Computed values

Within DD-PBE0 on r²SCAN geometries, densified a-SiO$_2$ with one extra Rh atom (charge 0, mean over cells) (remark: not checked against measurements; the glass is a bond-switching model) is found to have a migration energy barrier to a distance of 10 Å, referenced to the lowest site of 0.99 eV.
Within transition-state theory with Eckart tunneling on PBE0-D3(BJ)//ωB97X-D3(BJ), the gas-phase conversion of Ti(CH$_3$)Cl$_3$ to Ti(SiCl$_3$)(CH$_3$)Cl$_2$ via silylation by Si$_2$Cl$_6$ with release of SiCl$_4$ (remark: not checked against measurements) is found to have a log₁₀[k$_∞$(100 °C)/(cm³ molec⁻¹ s⁻¹)] of -44.6, a log₁₀[k$_∞$(200 °C)/(cm³ molec⁻¹ s⁻¹)] of -38.6, a log₁₀[k$_∞$(300 °C)/(cm³ molec⁻¹ s⁻¹)] of -34.6 and a log₁₀[k$_∞$(400 °C)/(cm³ molec⁻¹ s⁻¹)] of -31.7.
Within LC-ωPBE-D3(BJ)/SMD//B3LYP-D4, the Si-Si bond rupture of SiH$_2$-Si under attack by water (with help from NH$_3$) in aqueous solution, on an edge of a ten-atom cage of silicon with H caps, as on a (100) face (cluster model) (3 further explicit waters, etchant at 1 mol/L, direct path with no adduct) (remark: this method missed its lab check) is found to have a free energy of the pre-reaction complex with respect to the isolated reactants at 25 °C of 25.2 kJ/mol, a G$_{rel}$ of TS1 (Si-O formation, Si-Si scission, H transfer, T = 25 °C, isolated reactants as zero) of 78.5 kJ/mol, a relative free energy of the post-cleavage intermediate carrying a new group on its center (25 °C, sum of isolated reactants set to zero) of 75.3 kJ/mol, a Gibbs energy ΔG of transition state 2 (transfer of hydrogen) relative to the infinitely separated reactants at 25 °C of 80.4 kJ/mol and a ΔG of the product complex vs. separated reactants (25 °C) of -13.5 kJ/mol.
SiHCl2 adsorbed on Co/Si-terminated CoSi(100) precovered with 3.2 Me-amd per nm² (1.56 nm² cell, Me-amd: N,N'-dimethylacetamidinate) was studied in r²SCAN+rVV10//rev-vdW-DF2 (remark: the same calculation in rev-vdW-DF2 missed its lab check on clean surfaces; the layer has a lower arrangement that the search missed; the slab's lower magnetic state isn't used), where its formation energy relative to HCl(g), SiH$_4$(g) and H$_2$(g) equals -2.41 eV.